First-principles data

## reaction H2* → 2 H* on Ru(0001) precovered with 1.3 cymene per nm², 1.59 nm² cell, cymene: p-cymene
RPBE//rev-vdW-DF2 results
remark: not checked against measurements; an adsorbed state may be short-lived
reaction energy with each species adsorbed separately: -0.78 eV

## SiI₂N(CH₃)₂(a) → SiIN(CH₃)₂(a) + I(a) step on the C49-TiSi₂(021) slab terminated by Si (bulk cell with a < c < b)
r2SCAN+rVV10//rev-vdW-DF2 results
remark: not checked against measurements
reaction energy with each species adsorbed separately: -0.82 eV

## reaction H2* → 2 H* on Mo(110) precovered with 2.3 PhEt per nm², 1.75 nm² cell, PhEt: ethylbenzene
r2SCAN+rVV10//rev-vdW-DF2 results
remark: not checked against measurements; it may split as it lands
reaction energy with each species adsorbed separately: -1.04 eV

## SiOCH model surface of methylated a-SiO₂ (2.8 Si-CH₃/nm², 1.4 OH/nm²), reaction [C2H3O2]* + Ru(dmbd)(CO)3 → [C2H3O2]Ru(dmbd)(CO)2* + CO (Ru(dmbd)(CO)3 = tricarbonyl(2,3-dimethylbutadiene)ruthenium) at a full inhibitor layer of acetic acid (bound by AcOH + OH* → C2H3O2* + H2O; 0.7 per nm²), 1.45 nm² cell
optB88-vdW//r2SCAN+rVV10 results
remark: not checked against measurements; one patch of a glass that a learned potential made; the slab may have a lower form
ΔE, separated reactants → adsorbed products: 0.89 eV
energy of the separated products relative to the separated reactants: 0.80 eV

## TiN(111), with a full layer of O in the places of the next N, and H on one O in three, reaction O-H* + MoCl5 → O-MoCl4* + HCl, 0.93 nm² cell
rev-vdW-DF2//r2SCAN+rVV10 results
remark: not checked against measurements
ΔE, separated reactants → adsorbed products: -0.79 eV
energy of the separated products relative to the separated reactants: -0.74 eV
desorption energy E_des of the gas-phase product: 0.05 eV

## amorphous Si₃N₄, surface groups: 4.3 NH₂/nm² + 4.3 NH/nm², reaction [CH3O3S]* + Hf(NMe2)4 → NMe2* + [CH3O3S]Hf(NMe2)3 (Hf(NMe2)4 = tetrakis(dimethylamido)hafnium) at a full inhibitor layer of methanesulfonic acid (bound by MeSO3H + NH2* → CH3SO3* + NH3; 3.4 per nm²), less one molecule per cell,, 1.16 nm² cell
optB88-vdW//r2SCAN+rVV10 results
remark: not checked against measurements; its edge-sharing tetrahedra may be unusually reactive; one patch of a glass that a learned potential made; the slab has a lower form
ΔE, separated reactants → adsorbed products: -1.59 eV

## H₂* → 2 H* on Co/Si-terminated CoSi(100)
r2SCAN+rVV10//rev-vdW-DF2 results
remark: not checked against measurements; the slab's lower magnetic state isn't used
reaction energy with each species adsorbed separately: 0.26 eV

## elementary step cyclo[C(CHCH)CHCHCHCH]* → cyclo[C(CHCH)CCHCHCH]* + H* on the Rh(211) surface
rev-vdW-DF2 results
remark: not checked against measurements
reaction energy with each species adsorbed separately: -0.11 eV

## W(110) with 0.9 F per nm² on its terrace, etch step *WOF + *F → WOF2(g) (the W is an adatom, and takes F from the terrace), 1.13 nm² cell
rev-vdW-DF2//r2SCAN+rVV10 results
remark: not checked against measurements
E_rxn to the adsorbed product state: 0.82 eV
reaction energy to the adsorbed product in its lowest form found: 0.33 eV

## the reaction CCCCC* → CCC* + C2* on Si-terminated tetragonal MoSi2(112)
rev-vdW-DF2 results
remark: not checked against measurements; the surface itself rearranges
reaction energy with each species adsorbed separately: 0.82 eV

## a-HfO₂ with an OH site density of 6.7 sites/nm², reaction OH* + Hthd → thd* + H2O (Hthd = 2,2,6,6-tetramethyl-3,5-heptanedione (enol)), 2.39 nm² cell
optB88-vdW//r2SCAN+rVV10 results
remark: not checked against measurements; one patch of a glass that a learned potential made; other bonds change too
energy of the separated products relative to the separated reactants: -0.64 eV
desorption energy E_des of the gas-phase product: 0.91 eV

## Mo(NH₃)F₃* dissociation to Mo(NH₂)F₃* and H* on the Mo/N termination of β-Mo₂N(001)
RPBE//rev-vdW-DF2 results
remark: this method puts whole depositions too far uphill
reaction energy with each species adsorbed separately: -0.74 eV

## IrO(acac)* → IrO* + acac* on Ir(211), acac: acetylacetonate
optB88-vdW//rev-vdW-DF2 results
remark: this method puts whole depositions too far uphill
reaction energy with each species adsorbed separately: -0.63 eV

## the reaction SiH* → H* + Si* on Si-terminated PtSi(011) (axes b < a < c)
r2SCAN+rVV10//rev-vdW-DF2 results
remark: not checked against measurements
reaction energy with each species adsorbed separately: -0.53 eV

## 2×1-reconstructed clean Ge(001), reaction AsH3(g) → AsH2* + H* (dissociative adsorption; AsH2 goes to the Ga atom and H to the Ge atom) at the two atoms of one dimer (bare Ge and bare Ga), 2.56 nm² cell
RPBE//r2SCAN+rVV10 results
remark: not checked against measurements
E(product) − E(separated reactants): -0.70 eV

## a-Al₂O₃ with an OH site density of 7.2 sites/nm², reaction O-H* + Ti(NMe2)4 → O-Ti(NMe2)3* + HNMe2 (Ti(NMe2)4 = tetrakis(dimethylamido)titanium), 1.11 nm² cell
rev-vdW-DF2//r2SCAN+rVV10 results
remark: not checked against measurements; one patch of a glass that a learned potential made; other bonds change too; the gaseous product is hardly bound there; the slab has a lower form
ΔE, separated reactants → adsorbed products: -1.21 eV